With HSE06, we obtain for the (110) facet of La4Sc in I4/mmm, No. 139 (10.2 Å thick film) (remark: doubtful: it includes the strain energy of another functional's geometry) a surface energy γ of 0.79 J/m2.